Crystal	Symmetry	Case	Functional	Remark	Result	experimental value
Ba2Y2Ge2O	I4/mmm	(100) surface, 7.0 Å film	r²SCAN+D3(BJ)	-	vacuum work function 2.92 eV	-
monoclinic Ga7 P2 Sb5	Cm	V(Ga)^{0} (site 7 of 7), 42-atom cell, from the pure elements	optB88-vdW	doubtful: it includes the strain energy of another functional's geometry	formation enthalpy 2.14 eV	-
SrMoF6	I4/m	(110) surface, 13.0 Å film	r2SCAN meta-GGA	-	electron affinity (EA) 5.20 eV	-
monoclinic ordered Hf3.5Zr0.5SiC2	Cm	-	DFT (PBEsol)	-	mean atomic volume 15.2 A^3/atom	-
monoclinic Ag1 Au5 Mn2 Pd3	Cm	-	r2SCAN meta-GGA	-	mean atomic volume 16.3 A^3/atom	-
hexagonal Cd1 Cu1 Gd1(10-10) surface	P-62m	19.2 Å film	HSE03	-	calculated band gap 0.00 eV	-
orthorhombic Cs1 F7 Sc2	Cmmm	Lu(Sc), 1 in 8	HSE06 hybrid DFT	-	calculated largest energy gap near the Fermi level 7.961 eV; calculated energy gap between occupied and unoccupied states 7.961 eV	-
tetragonal Ir1 Ni3 Si4 Zr2	P-4m2	H(i)^{0}, 40-atom cell, from the pure elements	r2SCAN meta-GGA	-	formation enthalpy 0.78 eV	-
ilmenite-type CuVO3	R-3	Ir(V), 1 in 8	HSE06 hybrid DFT	doubtful: it includes the strain energy of another functional's geometry	substitution energy 7.03 eV	-
rhombohedral Al1 Ba2 Pt1	R3m	-	DFT-LDA	-	average DOS within approximately ±0.2 eV of the Fermi level 1.063 states/eV per atom	-
monoclinic Ba2 Bi2 S5(1 1 0) surface	C2/m	9.7 Å film	DFT-LDA	-	electron affinity (EA) 2.74 eV	-
orthorhombic B1 W3(0 1 0) surface	Cmcm	9.2 Å film	DFT (PBEsol)	-	average DOS within approximately ±0.2 eV of the Fermi level 0.613 states/eV per atom	-
In2TeS5	P1	-	DFT (PBEsol)	-	mean atomic volume 27.6 A^3/atom	-
CaB2SnO6	R-3	-	DFT (PBEsol)	-	direction-averaged optical dielectric constant 3.355; directionally averaged long-wavelength refractive index 1.832; Δn (n_e − n_o) -0.146	refractive index = 1.778 (nordenskiöldine, at 589 nm, in the basal plane), size of the birefringence = 0.118 (nordenskioldine)
monoclinic Al6 Cu6 Ti1	C2/m	Al(Cu)^{0} (site 2 of 2), 26-atom cell	r2SCAN meta-GGA	-	average outward relaxation of the first-neighbor shell around the defect 0.048 Å; maximum change in position of a host atom 0.120 Å	-
monoclinic Ga2 O7 Ti2	P2_1/c	-	MACE-MPA-0 (machine-learned potential)	-	heat of formation -2.60 eV per atom	-
trigonal Al3 Ga3 N5 Sb1	P3m1	O(N) (site 1 of 5), 20% O	N12-SX	-	average DOS within approximately ±0.4 eV of the Fermi level 0.070 states/eV per atom	-
tetragonal ordered Cs0.5Rb0.5CaBi	P4mm	-	PET-OMat-S (machine-learned potential)	-	bulk elastic modulus 15 GPa	-
rhombohedral As1 Ga1 S1 Zn1(11-20) surface	R3m	9.8 Å film	r2SCAN meta-GGA	-	electron affinity (EA) 3.68 eV	-
monoclinic Mo2 Nb1 S10 Ti2	Cm	2D sheet, 1 layer	HSE06+D3(BJ)	doubtful: it includes the strain energy of another functional's geometry	heat of formation -1.04 eV per atom	-
YZrB4	P6/mmm	(11-20) surface, 4.8 Å film	DFT (PBEsol)	-	vacuum work function 3.66 eV	-
trigonal Al5 In3 N7 P1	P3m1	V(Al)^{0} (site 5 of 5), 48-atom cell	mBEEF	-	average DOS within approximately ±0.4 eV of the Fermi level 0.086 states/eV per atom	-
tetragonal Al5 Hf1 Ni1	P4/mmm	H(i)^{0}, 28-atom cell	r²SCAN+rVV10	-	average DOS within approximately ±0.4 eV of the Fermi level 0.305 states/eV per atom	-
monoclinic As2 W1	C2/m	Au(W), 1 in 12	r2SCAN meta-GGA	-	average DOS within approximately ±0.4 eV of the Fermi level 0.403 states/eV per atom	-
Au3Ag12Cu	P4/mmm	Hg substituting for Au (site 1 of 2), 1 in 6	SevenNet-l3i5 (machine-learned potential)	-	substitution energy 0.25 eV	-
orthorhombic ordered Mg0.5Zn1.5SiO4	Imm2	V(O)^{0} (next to 1 Si and 3 Zn), 28-atom cell	r²SCAN+D4	-	calculated largest energy gap near the Fermi level 1.532 eV; calculated energy gap between occupied and unoccupied states 1.532 eV	-
orthorhombic Cr5 Ge2 Mn3 Si2 W4	Fmm2	-	HSEsol	-	net magnetic moment μ 0.93 μB/atom	-
tetragonal Br2 Cl4 Pd1 Tl2	I4/mmm	-	HSE06 hybrid DFT	-	calculated largest energy gap near the Fermi level 1.338 eV; calculated energy gap between occupied and unoccupied states 1.338 eV	-
La2Mn2CGe2	C2/m	(010) surface, 10.2 Å film	DFT (PBEsol)	doubtful	net magnetic moment μ 0.31 μB/atom	-
monoclinic Cs1 Fe1 I4	P2_1/c	S(I) (site 4 of 4), 1 in 16	HSE06 hybrid DFT	not the ground state	calculated largest energy gap near the Fermi level 1.811 eV; calculated energy gap between occupied and unoccupied states 1.811 eV; total spin moment m_s of the cell 19 μ_B; maximum local spin moment 3.847 μ_B	-
Y2RhSi3	P63/mmc	-	PET-OMAD-S (machine-learned potential)	-	heat of formation -1.00 eV per atom	-
tetragonal Ir2 Sn1 Ti2	P4/mbm	V(Ir)^{0}, 30-atom cell	r²SCAN+SOC	-	average DOS within approximately ±0.4 eV of the Fermi level 0.490 states/eV per atom	-